DFT results

## OH-terminated α-cristobalite SiO2(101) with 4.9 single Si-OH groups per nm², band of the bend of OH bonded to Si (mixed with the Si-O stretch of OH bonded to Si; motion of the slab's own bonds; 2 modes per cell) at the reacting site before the step O-H* + SiMe3(OEt) → O-SiMe2(OEt)* + CH4, 1.6 nm² supercell
r2SCAN+rVV10 results
remark: such values missed their lab check in r2SCAN+rVV10
harmonic vibrational frequency (intensity-weighted average): 982 1/cm